{"formula": "CsRbK₂Au₂Sb₂", "sg": "Pm, No. 6", "xc": "r2SCAN meta-GGA", "mean interatomic distance between rubidium and its 15 nearest neighbouring atoms [Å]": 4.043, "mean interatomic distance between cesium and its 15 nearest neighbouring atoms [Å]": 4.028}
{"formula": "K₃RbLi₂Bi₂ intermetallic", "sg": "Pm, No. 6", "xc": "HSE06 hybrid DFT", "mean interatomic distance between rubidium and its 15 nearest neighbouring atoms [Å]": 4.078, "mean interatomic distance between potassium and its 15 nearest neighbouring atoms [Å]": 4.076}